Simulation summary

Crystal, Symmetry, System, Functional, Remark, Result
Ba2PtSi, #160, -, PET-OMAD-S (machine-learned potential), without LO-TO splitting, highest phonon wavenumber at q = 0 (without LO–TO splitting) 287 cm⁻¹
LaHfAs, #129, -, PET-MAD-S 1.6 (machine-learned potential), without LO-TO splitting, highest phonon wavenumber at q = 0 (without LO–TO splitting) 178 cm⁻¹
CaMo2O5, Pmmn, on the lattice of CaV2O5, DFT-r2SCAN, without LO-TO splitting, highest phonon wavenumber at q = 0 (without LO–TO splitting) 857 cm⁻¹
K2TlCl3, #71, -, DSH, -, computed minimum direct energy gap 6.642 eV
Sb4Se3, #166, at 2 GPa, rVV10, without LO-TO splitting, highest phonon wavenumber at q = 0 (without LO–TO splitting) 185 cm⁻¹
SrCo2Pb2, #139, -, DFT-PBEsol, -, lowest Γ-point phonon frequency excluding acoustic modes (imaginary reported as negative) 50.36 cm⁻¹
Nb2MnVPt4, #65, -, DFT-PBEsol, without LO-TO splitting, highest phonon wavenumber at q = 0 (without LO–TO splitting) 257 cm⁻¹
ThOHI, #166, -, HSE06+D3(BJ), -, C13 14.07 GPa; C33 64.71 GPa; C44 15.75 GPa; VRH Poisson's ratio 0.232